Simulation summary

Task: estimate the r2SCAN meta-GGA result for LaLuIr$_4$ (space group F-43m, #216).
Answer: bulk modulus K 203 GPa

Q: What does r2SCAN meta-GGA give for CaLu$_2$O$_4$ (space group Pnma, #62)?
A: The mass per unit volume is 8.20 g/cm3, the decomposition energy (negative if stable) is 32 meV/atom and the cohesive energy (E$_{coh}$) is 6.80 eV per atom.
Experiment gives it a density of 8.09 g/cm³ (CaFe2O4 type, single crystal, X-ray diffraction).